Computed values

PdCr2Ta4Se12 in C2/m by r²SCAN+rVV10 -> site moments (Cr) 2.71 μB
Pd3Pt4In in #139 by DFT (r2SCAN) -> site moments (Pt) 0.10 μB
TiTa14Ru in #65 by DFT (r2SCAN) -> site moments (Ti) 0.52 μB
BaUP2S8 in #135 by r²SCAN+rVV10 -> site moments (U) 1.92 μB
GaCr3VSe8 in #160 by DFT (r2SCAN) -> site moments (Ga) 0.04 μB, site moments (Cr) 2.85 μB, site moments (V) 1.62 μB
MnCo in Imma by DFT (r2SCAN) -> site moments (Mn) 3.51 μB, site moments (Co) 1.85 μB
MnV4Se8 in #216 by DFT (r2SCAN) -> site moments (Mn) 4.08 μB, site moments (V) 1.64 μB
Rb3Na2UF9 in #164 by r²SCAN+U -> site moments (U) 1.66 μB
CuMn2GeS4 in #121 by DFT (r2SCAN) -> site moments (Mn) 4.12 μB, site moments (Ge) -0.09 μB, site moments (S) -0.03 μB
Ca2Ac3NpN6 in #2 by DFT (r2SCAN) -> site moments (Np) 1.82 μB
Y5Pd2Ga in I4/mcm by DFT (r2SCAN) -> site moments (Ga) 0.04 μB
Ce2US5 in Pnma by DFT (r2SCAN) -> site moments (Ce) 0.99 μB, site moments (U) 1.87 μB
LiPuBr5 in #15 by r²SCAN+rVV10 -> site moments (Pu) 4.04 μB
MoCoP in Pnma by DFT (r2SCAN) -> site moments (Mo) -0.15 μB, site moments (Co) 0.38 μB
huntite-type CeSc3(BO3)4 by r²SCAN+U -> site moments (Ce) 0.96 μB
MnCr2Te4 in #43 by DFT (r2SCAN) -> site moments (Mn) 4.19 μB, site moments (Cr) 3.47 μB